Computed values

Compound; Space group; Case; Method; Remark; Result
non-crystalline In–Ga–Zn oxide with [In]:[Ga]:[Zn] = 10:1:1; -; "In atom (bonded to 6 O; 2.96 Å from the defect) at interstitial H (charge +1; as a hydroxyl; nearest metals In at 2.6 Å, In at 2.6 Å, In at 3.0 Å, In at 3.1 Å and In at 3.2 Å)"; HSE06 on r²SCAN geometries; "such values missed their lab check, which had only other elements; a learned potential made the glass; includes a lasting rearrangement of the glass"; C_Q(¹¹⁵In) 232 MHz
bare amorphous Al2O3; -; "C atom (in C2H6Al; bonded to 3 H and Al) of reacted AlMe3 (split into C2H6Al (on Al and O) and CH3 (on Al)), coverage 0.90 per nm²"; r²SCAN ΔSCF on r²SCAN+rVV10 geometries; "its lab check passed, but had no case like this; one small patch, and a learned potential made the glass; other products may be lower"; C 1s core ionization energy (relative to the vacuum level of the surface with no adsorbate, calibrated using one experimental peak) 289.76 eV
non-crystalline In–Ga–Zn oxide with [In]:[Ga]:[Zn] = 1:3:2; -; "Ga atom (bonded to 4 O; 2.87 Å from the defect) at interstitial H (charge +1; as a hydroxyl; nearest metals Zn at 2.4 Å, In at 2.5 Å, In at 2.8 Å, Ga at 2.9 Å and Zn at 2.9 Å)"; r2SCAN; "such values missed their lab check; a learned potential made the glass"; "quadrupole interaction constant C_Q of the ⁷¹Ga nucleus 32.9 MHz; electric field gradient asymmetry parameter 0.50"
slab model of the monoclinic Hf₀.₅Zr₀.₅O₂ (001) surface (P21/c, free-standing, 6 cation layers); -; hafnium planes alternating with zirconium planes, each surface carrying 1 NH in place of 1 O per 27 Å² cell; r²SCAN+rVV10; "not checked against measurements; sensitive to the arrangement of H"; "bulk-referenced out-of-plane strain between cation planes 1 and 2 (labeled from the higher-vacuum-level side) 0.9 %; bulk-referenced out-of-plane strain between cation planes 2 and 3 (labeled from the higher-vacuum-level side) 1.3 %; bulk-referenced out-of-plane strain between cation planes 3 and 4 (labeled from the higher-vacuum-level side) 1.1 %; bulk-referenced out-of-plane strain between cation planes 4 and 5 (labeled from the higher-vacuum-level side) 1.3 %; bulk-referenced out-of-plane strain between cation planes 5 and 6 (labeled from the higher-vacuum-level side) 0.8 %"
amorphous hydrogenated silicon carbide (a-SiC:H) containing 42 at.% hydrogen (Si₄₀C₄₄H₆₀ model); -; reaction Si-H + HF → Si-F + H2 of one molecule with one Si-H bond, one representative 1.51 Å bond, attacked Si coordinated by 1 H and 3 C, leaving H by 1 Si; PBE0-D3(BJ) on r²SCAN+rVV10 geometries; the glass is a bond-switching model; "calculated Γ-point band gap of the cell before the molecule is introduced 4.57 eV; calculated Γ-point band gap of the supercell in the pre-reaction complex 4.56 eV; calculated E_LUMO − E_HOMO at Γ for the TS cell 4.55 eV; calculated supercell band gap at Γ in the product state 4.56 eV"
*PH₂ → *PH + *H over Rh(211); -; -; r²SCAN+rVV10//rev-vdW-DF2; "not checked against measurements; the slab's lower magnetic state isn't used"; ΔE of reaction with adsorbates at infinite separation -1.63 eV
am-HfO₂ with a surface OH concentration of 6.7 per nm²; -; "C atom (bonded to H, C and N; 0.5 Å below the adsorbate-free surface's top heavy atom) of intact adsorbed imidazole, areal coverage of 0.84 per square nanometer"; r²SCAN on r²SCAN+rVV10 geometries; one small patch, and a learned potential made the glass; "ground-state Bader charge of C 0.42 e; Bader charge on core-ionised C, counting the hole's positive charge -0.79 e; ΔN_Bader of the adsorbate (core-hole state minus ground state, overestimates charge transfer) 0.13"
an isolated pair of neutral S and Rh atoms; -; lowest electronic state found, relative to the separate atoms; scalar-relativistic PBE0; not checked against measurements; "interaction potential at an internuclear distance of 0.6 Å 751.3 eV; interaction potential at an internuclear distance of 0.7 Å 455.6 eV; interaction potential at an internuclear distance of 0.8 Å 279.7 eV; interaction potential at an internuclear distance of 0.9 Å 167.1 eV; interaction potential at an internuclear distance of 1 Å 99.32 eV; interaction potential at an internuclear distance of 1.1 Å 59.20 eV"
Ta in place of Ga at the 180° domain wall on (21-30) in wurtzite GaN; -; an IDB* with a kink every 2½ cells, whose step moves those kinks, charge +2, one defect per 87 Å² of wall; LDA on r²SCAN+rVV10 geometries; not checked against measurements; energy barrier for moving the defect-free domain wall over the same wall area 1.146 eV
Ru(0001)-(2×2) with 0.25 ML of O in hcp sites; -; "Cl atom (bonded to Si, and to Ru of the surface; Cl-Si 2.20 Å, Cl-surface Ru 2.56 Å) of intact adsorbed Si2Cl6, areal coverage of 0.99 per square nanometer"; r²SCAN ΔSCF on r²SCAN+rVV10 geometries; "its lab check passed, but had no case like this; at best metastable, as a reacted form is lower"; binding energy of the Cl 2p3/2 photoemission line (zero at the Fermi level, calibrated using one measured line) 199.04 eV
atomic H adsorbed on hydroxylated wurtzite ZnO(10-10), with 3.0 terminal OH, 3.0 bridging OH and 3.0 H2O per nm²; -; surface concentration 0.75E14 cm-2; r²SCAN+rVV10; "a self-trapped state could be lower; the gap nearly closes, so it's sensitive to the cell and method"; d_min(H_ads-O_surf) 0.97 angstrom
a-InGaO (In:Ga = 3:1); -; "O atom (bonded to 3 In and 1 Ga; 3.87 Å from the defect) at interstitial H (charge +1; as a hydroxyl; nearest metals In at 2.6 Å, In at 2.7 Å, In at 2.8 Å, Ga at 2.9 Å and In at 3.5 Å)"; HSE06 on r²SCAN geometries; "such values missed their lab check; a learned potential made the glass"; ¹⁷O QCC (C_Q) -2.87 MHz
Mo₃Si; Pm3̄n, cubic; off-center Cl on the Mo site; PBEsol + defect scattering theory; not checked against measurements; residual resistivity per atomic percent in the dilute limit 18.3 μΩ cm per at.%
Co; Fm3̄m, cubic; substrate-free layer, 1.4 nm thick, parallel to the (111) plane, 7 monolayers, 300 K, transport along [101̄], projected onto atomic spheres; PBEsol; -; "relative contribution of atomic layer 1 from the top to the ballistic conductance 14.5 %; relative contribution of atomic layer 2 from the top to the ballistic conductance 11.8 %; relative contribution of atomic layer 3 from the top to the ballistic conductance 16.9 %; relative contribution of atomic layer 4 from the top to the ballistic conductance 13.6 %"
methylated a-SiO₂ representing SiOCH, with surface densities of 2.8 nm⁻² for Si-CH₃ and 1.4 nm⁻² for OH; -; "MoO2Cl2 adsorbed on a full inhibitor layer of butylphosphonic acid (bound by BuPO3H2 + OH* → PC4H10O3* + H2O; 0.7 per nm²), supercell area of 1.45 nm²"; transition-state theory on rev-vdW-DF2//r²SCAN+rVV10; "not checked against measurements; one patch of a glass that a learned potential made; the slab may have a lower form; with estimated vibrations"; "Arrhenius E_a for molecular desorption at 400 °C 0.71 eV; 250 °C rate constant for desorption as the intact molecule, as log10(k/s⁻¹) 10.4; 400 °C rate constant for desorption as the intact molecule, as log10(k/s⁻¹) 12.0; 550 °C rate constant for desorption as the intact molecule, as log10(k/s⁻¹) 12.9"
bare W(110); -; bis(cyclopentadienyl)cobalt adsorbed, 1.13 nm² cell, gas at 10 Pa; transition-state theory on optB88-vdW//r²SCAN+rVV10; "not checked against measurements; the adsorbed molecule has a nearly broken bond"; log10 of the equilibrium fractional coverage by the intact molecule at 250 °C, ignoring reactions 0.0